First-principles data

Within DFT (r2SCAN), orthorhombic TaWSi (Ima2, orthorhombic) is found to have a formation energy of -0.36 eV per atom.
Sr2O5I (C2) was studied in vdW-DF-cx (remark: doubtful: it includes the strain energy of another functional's geometry), where its formation energy equals -1.77 eV per atom.
Within MACE-MPA-0 (machine-learned potential), monoclinic Cs2HOCl (P2_1/m, monoclinic) is found to have a formation energy of -1.68 eV per atom.
monoclinic Sb16TeSe5 (P2/m, monoclinic) was studied in rev-vdW-DF2, where its formation energy equals -0.10 eV per atom.
Within PET-OMat-S (machine-learned potential), triclinic SnPb2Si3C4Ge2 (P1, triclinic) is found to have a formation energy of 0.63 eV per atom.
Within r²SCAN+SOC, MgHfPt2Sb2 (I-42d) (remark: doubtful: it includes the strain energy of another functional's geometry) is found to have a formation energy of -0.94 eV per atom.
Nb3Te (Pm-3n) was studied in mBEEF, where its formation energy equals -0.28 eV per atom.
Zr2TiFe2Cu (I4/mmm) was studied in DFT (r2SCAN), where its formation energy equals -0.04 eV per atom.